DFT results

At the r2SCAN+rVV10 level, the reaction H* + H* → H2(g) (recombinative desorption) at two neighbouring rebonded atoms at a step's foot (Si-H and Ge-H) on H-covered Si(001)-2×1 with rebonded SB steps (4.73 nm² cell) (remark: this method missed its lab check on barriers) shows an E_act of 2.00 eV, an activation energy of the reverse reaction starting from the adsorbed products of 0.03 eV and an effective energy barrier including the desorption step (largest climb from any state to any later state) of 2.01 eV. According to RPBE//r2SCAN+rVV10, the etch step (*O)3Si(CH3) + HF(g) → (*O)2SiF(CH3) + *OH (HF breaking the Si-O back bond) on (101)-oriented α-cristobalite SiO2 with 4.9 single surface silanol groups per square nanometer (simulation box with 1.63 nm² in-plane area) (remark: r2SCAN+rVV10 missed its lab check on barriers) has a reaction barrier measured from the adsorbed initial state of 1.66 eV, an ETS (relative to separated reactants) of 1.34 eV and a reverse barrier of 0.14 eV.